When orthorhombic perovskite copper(II) selenite is calculated with Boltzmann equation in r2SCAN+U, the coherence fraction κ_C/κ_L at room temperature (r2SCAN+U, BTE) is 6.00 % and the mean relative phonon linewidth at room temperature (BTE, r2SCAN+U) is 2.00 %.
When Pt2TiO6 [Pbcn, no. 60] is calculated with Boltzmann equation in r2SCAN+U, the coherence fraction κ_C/κ_L at room temperature (r2SCAN+U, BTE) is 1.44 %, the ratio of κ_ph along the most conductive direction to that along the least conductive (300 K, Boltzmann equation, r²SCAN+U) is 1.97, the smallest principal value of the lattice thermal conductivity tensor at room temperature from the Boltzmann transport equation with r²SCAN+U is 15.84 W m⁻¹ K⁻¹, the mean relative phonon linewidth at room temperature (BTE, r2SCAN+U) is 0.88 % and the κ_l,avg (300 K, phonon BTE, r2SCAN+U) is 24.15 W m⁻¹ K⁻¹.
When HfVO4 [C2/m, no. 12] is calculated with Boltzmann equation in r2SCAN+U, the coherence fraction κ_C/κ_L at room temperature (r2SCAN+U, BTE) is 4.35 % and the r2SCAN+U average phonon linewidth-to-frequency ratio at room temperature is 2.3 %.
We ran Boltzmann equation in r2SCAN+U on LiFe2F7 [P2_1/c, no. 14] and found that its coherence fraction κ_C/κ_L at room temperature (r2SCAN+U, BTE) is 28.62 % and its r2SCAN+U average phonon linewidth-to-frequency ratio at room temperature is 4.1 %.
When Sr2Pb2CePrCu3O10 [Cm] is calculated with Boltzmann equation in r2SCAN+U, the coherence fraction κ_C/κ_L at room temperature (r2SCAN+U, BTE) is 29.76 % and the mean relative phonon linewidth at room temperature (BTE, r2SCAN+U) is 6.34 %.
We ran Boltzmann equation in r2SCAN+U on Mg4VO5 [P6_3/mmc, no. 194] and found that its coherence fraction κ_C/κ_L at room temperature (r2SCAN+U, BTE) is 4.45 % and its mean relative phonon linewidth at room temperature (BTE, r2SCAN+U) is 0.69 %.
When MgMnTeO6 [P312, no. 149] is calculated with Boltzmann equation in r2SCAN+U, the coherence fraction κ_C/κ_L at room temperature (r2SCAN+U, BTE) is 1.52 % and the mean relative phonon linewidth at room temperature (BTE, r2SCAN+U) is 1.00 %.
When BaZnMoF7 [P2_1/c, no. 14] is calculated with Boltzmann equation in r2SCAN+U, the coherence fraction κ_C/κ_L at room temperature (r2SCAN+U, BTE) is 31.37 % and the r2SCAN+U average phonon linewidth-to-frequency ratio at room temperature is 4.2 %.
When CrHfSbO6 [Pnc2] is calculated with Boltzmann equation in r2SCAN+U, the coherence fraction κ_C/κ_L at room temperature (r2SCAN+U, BTE) is 3.48 % and the mean relative phonon linewidth at room temperature (BTE, r2SCAN+U) is 0.86 %.
When TiV3O8 [P1, no. 1] is calculated with Boltzmann equation in r2SCAN+U, the coherence fraction κ_C/κ_L at room temperature (r2SCAN+U, BTE) is 9.57 % and the mean relative phonon linewidth at room temperature (BTE, r2SCAN+U) is 1.82 %.
When CmVO4 [I4_1/a, no. 88] is calculated with Boltzmann equation in r2SCAN+U, the coherence fraction κ_C/κ_L at room temperature (r2SCAN+U, BTE) is 4.89 % and the r2SCAN+U average phonon linewidth-to-frequency ratio at room temperature is 1.8 %.
When Cu2Ta3NbO11 [P2_1, no. 4] is calculated with Boltzmann equation in r2SCAN+U, the coherence fraction κ_C/κ_L at room temperature (r2SCAN+U, BTE) is 34.57 %, the ratio of κ_ph along the most conductive direction to that along the least conductive (300 K, Boltzmann equation, r²SCAN+U) is 1.35, the smallest principal value of the lattice thermal conductivity tensor at room temperature from the Boltzmann transport equation with r²SCAN+U is 1.62 W m⁻¹ K⁻¹, the r2SCAN+U average phonon linewidth-to-frequency ratio at room temperature is 3.2 % and the κ_l,avg at room temperature from r²SCAN+U is 1.86 W m⁻¹ K⁻¹.
When NaAgCu2O4 [P-1, no. 2] is calculated with Boltzmann equation in r2SCAN+U, the coherence fraction κ_C/κ_L at room temperature (r2SCAN+U, BTE) is 2.16 % and the r2SCAN+U average phonon linewidth-to-frequency ratio at room temperature is 1.5 %.
When Na2NiSnO4 [P2/m, no. 10] is calculated with Boltzmann equation in r2SCAN+U, the coherence fraction κ_C/κ_L at room temperature (r2SCAN+U, BTE) is 2.89 % and the r2SCAN+U average phonon linewidth-to-frequency ratio at room temperature is 1.8 %.